{"compound": "orthorhombic PbHfO₃", "space_group": "Ima2, #46", "method": "DFT (r2SCAN)", "remark": "without LO-TO splitting", "maximum zone-center phonon frequency (no LO-TO splitting) [cm⁻¹]": 786}